When a surface Mo atom (bonded to O and 10 Mo, and to N of the adsorbate; 1.2 Å below the adsorbate-free surface's top heavy atom; one of 2 alike) beside intact adsorbed N2O on Mo(110), with half a layer of O in threefold hollows (2×1) (coverage 0.89 per nm²) is calculated with r²SCAN ΔSCF on r²SCAN+rVV10 geometries (remark: at best metastable, as a reacted form is lower), the Mo 3d5/2 binding energy (referenced to the Fermi level, calibrated to one measured line) is 228.05 eV, the Mo 3d5/2 chemical shift referenced to the substrate's own Mo 3d5/2 line is 0.16 eV, the initial-state part of BE(Mo 3d5/2) − BE(substrate Mo 3d5/2) is 0.27 eV and the final-state component of the Mo 3d5/2 CLS (referenced to the substrate line) is -0.11 eV.